DFT results

According to r2SCAN on HSE06 geometries, the complex formed by a gallium-on-zirconium substitution and a carbon-on-oxygen substitution (GaZr–CO) in monoclinic zirconia (P21/c) (charge +2, spin 1/2, on the O site with 3 Zr at a mean 2.09 Å, about C1 symmetry, nucleus: Ga with 1 C at 1.90 Å and 4 O at 1.93 to 2.04 Å, part of the defect, 1.9 Å from the atom with the most spin) has a ⁶⁹Ga quadrupolar coupling constant CQ of -27.8 MHz and a site spin magnetisation (Voronoi-cell integration) of 0.031 electrons.